At the r2SCAN ΔSCF on HSE06 geometries level, a Si atom (bonded to 3 Si at 2.37 to 2.42 Å; 1.9 Å from the defect's centre; 3.9 Å into the Si from the interface) at a Si vacancy (charge +1; spin moment 1 μB; 4.8 Å into the Si from the interface) in a stack of Si(001) with an overlayer of SiO2 (model 3) (remark: atoms' shifts narrowly missed their lab check; one small model of the interface; the mean of any spin-split line; the frozen core made Si's shifts 12% too large in test molecules) shows a Si 2p binding energy shift with respect to the average in the interior of defect-free silicon of 0.53 eV.
At the PBEsol ΔSCF on HSE06 geometries level, a Si atom (bonded to 3 O at 1.69 to 1.78 Å; 1.5 Å from the defect's centre; 2.1 Å into the amorphous SiO2 from the interface) at an O vacancy (charge -1; spin moment 1 μB; 3.1 Å into the amorphous SiO2 from the interface) in a stack of non-crystalline HfO2 layer over a non-crystalline SiO2 underlayer (remark: atoms' shifts narrowly missed their lab check; one small model of the interface; the mean of any spin-split line; the frozen core made Si's shifts 12% too large in test molecules; not converged with the cell's size) shows a Si 2p BE shift vs. the same atom without the defect of -2.30 eV.
According to PBEsol ΔSCF on HSE06 geometries, a Si atom (bonded to 4 O at 1.61 to 1.62 Å; 4.2 Å from the defect's centre; 5.1 Å into the amorphous SiO2 from the interface at the C face (000-1) of 4H-SiC) at interstitial H (charge +1; 3.8 Å into the amorphous SiO2 from the interface at the Si face (0001) of 4H-SiC) in a stack of SiO2 on the polar faces of 4H-SiC (remark: atoms' shifts narrowly missed their lab check; one small model of the interface; a bond of the stack has broken; the frozen core made Si's shifts 12% too large in test molecules; includes this model's interface dipole) has a Si 2p binding energy shift with respect to the average in the interior of defect-free 4H-SiC of 3.01 eV, a silicon 2p chemical shift excluding final-state screening, referred to the average photoemission line inside the defect-free SiC (4H polytype) of 1.44 eV and a screening contribution to the Si 2p binding-energy shift, referenced to the average peak position inside the 4H-SiC without the defect of 1.57 eV.
According to r2SCAN ΔSCF, a native silicon interstitial in α-quartz silica (charge +2, atom: Si with 2 O at 1.62 to 1.99 Å, part of the defect) (remark: such values missed their lab check; the frozen core may make Si's shifts 10 to 20% too large) has a Si 2p core-level binding energy shift from the defect-free crystal of 0.99 eV, an initial-state term of ΔEB(Si 2p) (defective minus perfect crystal) of 1.23 eV and a screening contribution to the Si 2p binding-energy shift with respect to the pristine crystal of -0.24 eV.
At the HSE06 ΔSCF on r2SCAN geometries level, sulfur incorporated on the carbon sublattice in 4H-silicon carbide (4H polytype, charge 0, on the C site with 4 Si at 1.88 to 1.90 Å, atom: Si with 3 C at 1.85 Å, 1 S at 2.49 Å and 3 Si at 2.51 to 2.53 Å, 2.5 Å from the defect) (remark: such values missed their lab check; the frozen core may make Si's shifts 10 to 20% too large) shows a ΔEB(Si 2p) relative to the same site in the perfect lattice of -1.14 eV and a Si 2p binding energy minus its site-averaged value in the defect-free lattice of -1.16 eV.
At the PBEsol ΔSCF on r2SCAN geometries level, a beryllium interstitial in silicon (Si) (charge +2, atom: Si with 4 Si at 2.38 Å and 1 Be at 2.40 Å, 2.4 Å from the defect) (remark: such values missed their lab check; one k-point can split like atoms by about 0.3 eV; the frozen core may make Si's shifts 10 to 20% too large; less sure, as charge may have moved towards the hole) shows a Si 2p core-level binding energy shift from the defect-free crystal of 0.87 eV.
At the HSE06 ΔSCF level, a Si atom (bonded to 3 O at 1.61 to 1.68 Å and 1 Si at 2.36 Å; 1.4 Å from the defect's centre; 1.3 Å into the amorphous SiO2 from the SiO2/HfO2 interface nearest the channel's upper face) at an O vacancy (charge 0; 1.6 Å into the amorphous SiO2 from the SiO2/HfO2 interface nearest the channel's upper face) in a stack of HfO2/SiO2/(110) Si heterostructure (remark: atoms' shifts narrowly missed their lab check; one small model of the interface; the frozen core made Si's shifts 12% too large in test molecules; includes this model's interface dipole) shows a Si 2p binding energy shift with respect to the average in the interior of defect-free silicon of 2.93 eV.
According to HSE06 ΔSCF, a Si atom (bonded to 1 H at 1.46 Å, 1 O at 1.64 Å and 2 Si at 2.33 to 2.35 Å; 0.7 Å into the Si0.75Ge0.25 from the interface) in a stack of SiO2/Si0.75Ge0.25(001) strained to Si (remark: atoms' shifts narrowly missed their lab check; one small model of the interface; the alloy is an ordered stand-in; the frozen core made Si's shifts 12% too large in test molecules) has a Si 2p core-level shift with respect to the mean binding energy in the Si0.75Ge0.25 interior of 0.91 eV.
At the PBEsol ΔSCF on r2SCAN geometries level, an oxygen divacancy (V_O–V_O) in zircon-type ZrSiO4 (charge 0, atom: Si with 2 O at 1.69 Å, 1.5 Å from the defect) (remark: such values missed their lab check; the frozen core may make Si's shifts 10 to 20% too large) shows a Si 2p core-level binding energy shift from the defect-free crystal of -1.59 eV.